DFT results

Calculations on Cu at the Σ3 (112) symmetric tilt boundary with a [11̄0] tilt axis in fcc rhodium (sitting substitutionally on Rh positions, solute excess counted as 2.83 solute atoms per nm²) with r2SCAN meta-GGA yield a minimum Cu-Rh distance of 2.57 angstrom, a net Bader charge of the Cu solute atom of 0.22 e and a change in grain boundary normal expansion with respect to the clean boundary of -0.05 angstrom.